We ran LDA on Ba2TaSnO6 (#225) and found that its density of states within about 0.2 eV of the Fermi energy is 0.198 states/eV per atom.

We ran GAM on Ca2RhAgGa (Imm2) and found that its density of states within about 0.2 eV of the Fermi energy is 0.570 states/eV per atom.

When Gd2Ni2GeSi (#187) is calculated with mBEEF, the density of states within about 0.2 eV of the Fermi energy is 0.782 states/eV per atom, the DOS spin polarization near E_F is -26.02 % and the highest spin magnetic moment among all atomic sites is 6.931 μ_B.

When ordered Sr0.5Ca0.5Ga (#38) is calculated with PBEsol, the density of states within about 0.2 eV of the Fermi energy is 0.540 states/eV per atom, the average band velocity magnitude at E_F is 4.623 10⁵ m/s, the G_Hill is 21.90 GPa, the modulus of elasticity (Hill average) is 54.01 GPa, the Drude plasma energy ħω_p averaged over directions is 3.792 eV and the bulk resistivity × MFP, directional mean is 19.70 10⁻¹⁶ Ω m².

When Mo3Ir (#10) is calculated with MGGAC, the density of states within about 0.2 eV of the Fermi energy is 0.924 states/eV per atom and the average band velocity magnitude at E_F is 4.298 10⁵ m/s.

We ran LDA on TiNi2Al3 (#164) (in the unit cell of CoNi2Al3) and found that its density of states within about 0.2 eV of the Fermi energy is 0.493 states/eV per atom.

When ZrNi5 (#65) (under uniaxial strain of +1.6% in the [010] direction) is calculated with HISS, the density of states within about 0.2 eV of the Fermi energy is 0.323 states/eV per atom, the energy relative to the unstrained structure is 1.342 meV per atom and the stress along the uniaxial loading direction (positive for tension) is 2.310 GPa.

When Ga2AlBSb4 (R3m) is calculated with HSE06, the density of states within about 0.2 eV of the Fermi energy is 0.019 states/eV per atom.

When LiIn2BiS2 (#119) is calculated with LDA, the density of states within about 0.2 eV of the Fermi energy is 0.162 states/eV per atom.

We ran HSE03 on RbLiZnF6 (#149) (in the unit cell of RbLiHgF6) and found that its density of states within about 0.2 eV of the Fermi energy is 1.101 states/eV per atom.

We ran MS-PBEl on Au3Ag (#65) and found that its density of states within about 0.2 eV of the Fermi energy is 0.299 states/eV per atom and its average band velocity magnitude at E_F is 11.64 10⁵ m/s.

When HfZr2TiN4 (Pmm2) is calculated with r²SCAN, the density of states within about 0.2 eV of the Fermi energy is 0.359 states/eV per atom.